Calculated properties

CHCHCH* → C2H2* + CH* on Rh(100) | RPBE//rev-vdW-DF2 | intrinsic activation energy of the surface step, from the adsorbed reactant: 0.97 eV